C1 Mg2 O4 [Fd$\bar{3}$m] by r2SCAN → net moment 0.00 μB per atom